PdAs2 [Pa-3], neutral Pd interstitial, 24-atom cell, As-rich; DFT-r2SCAN (remark: doubtful: it includes the strain energy of another functional's geometry); formation energy E_f: 3.01 eV
Al2PAs [Pmn21], neutral Al vacancy defect (Vac_Al) (next to 3 As and 1 P), 32-atom simulation cell, with respect to the elemental phases; PBEsol+D3(BJ) (remark: doubtful: it includes the strain energy of another functional's geometry); formation energy E_f: 4.53 eV
wurtzite ZnS [P63mc], neutral interstitial H atom (H_i), -0.5% biaxial (0001) strain, 36-atom supercell, Zn-rich conditions; RPBE (remark: doubtful: it includes the strain energy of another functional's geometry); formation energy E_f: 2.69 eV
InAlN2 [P3m1], neutral Al on the In site (Al_In), 36-atom simulation cell, with respect to the elemental phases; DFT-PBE; formation energy E_f: -3.20 eV
In5As4Sb [I-4], neutral As self-interstitial (As_i), 30-atom simulation cell, with respect to the elemental phases; DFT-PBE (remark: doubtful); formation energy E_f: 2.17 eV
Li2MgAg4Zn [R-3m], neutral Mg on the Li site (Mg_Li), 32-atom simulation cell, with respect to the elemental phases; MACE-MPA-0 (machine-learned potential); formation energy E_f: 0.05 eV
In2NAs [R3m], neutral As vacancy, 28-atom cell, from the pure elements; vdW-DF-cx (remark: doubtful: it includes the strain energy of another functional's geometry); formation energy E_f: 0.10 eV
HfZrSe2Te2 [P-3m1], neutral Zr on the Hf site (Zr_Hf), 24-atom simulation cell, with respect to the elemental phases; rev-vdW-DF2; formation energy E_f: -0.21 eV